| compound | symmetry | case | functional | remark | E_surf [J m-2] |
|---|---|---|---|---|---|
| As2Te2Se | R-3m | (0001) surface | r2SCAN+rVV10 | - | 0.18 |
| Bi3Ba5O11 | Amm2, no. 38 | (010) surface | r2SCAN+rVV10 | perhaps lowered by a distortion | 0.70 |
| rubidium lithium molybdate (RbLiMoO4) | Cc, no. 9 | (11-1) surface | DFT-r2SCAN | may be polar | 0.49 |
| erbium chloride (ErCl3) | P63/mmc, no. 194 | (11-20) surface | r2SCAN+rVV10 | - | 0.07 |